Formula & Symmetry & System & Method & Remark & Result & measured \\
\hline
chromium cobalt copper oxide (Cr3Co4CuO12) & Im-3, No. 204 & - & r2SCAN & - & net spin moment 0.35 μB/atom & - \\
wurtzite BeO & P63mc & +1.2% biaxial strain in the (0001) plane & PBE & - & static dielectric constant 7.6 & unstrained BeO (hexagonal, P63mc): static permittivity = 6.4 \\
yttrium indium nitride (YInN2) & P4/nmm, No. 129 & - & PET-OMAD-S (machine-learned potential) & - & lowest zone-center optical phonon frequency (negative if imaginary) 102.4 1/cm & - \\
strontium hafnium titanium oxide (Sr3HfTi2O9) & P4/mmm, No. 123 & +1.6% biaxial strain parallel to (110), zero out-of-plane strain & PBEsol & - & elastic strain energy 7.807 meV per atom; average in-plane normal stress (+ tensile, − compressive) 6.378 GPa & - \\
titanium chromium germanide (TiCr2Ge6) & C222, No. 21 & (001) biaxial strain, ε = -4.5% & BLYP & doubtful & density of states N(E) averaged over approximately EF ± 0.2 eV 0.352 states/eV per atom; degree of spin polarisation around EF -34.15 % & - \\
Ti-Al compound TiAl & R-3m, No. 166 & - & revPBE & - & volume 17.1 Å³/atom & - \\
TaRuCN & P4/mmm, No. 123 & using the TaNbCN cell parameters & PBE & - & density of states N(E) averaged over approximately EF ± 0.2 eV 0.735 states/eV per atom; ⟨vF⟩ 3.549 10⁵ m/s & - \\
Ti2PdAu & Pmm2 & +1.5% uniaxial strain along [001] & EAM (force field) & - & elastic strain energy 1.016 meV per atom; σ (uniaxial, tension positive) 1.248 GPa & - \\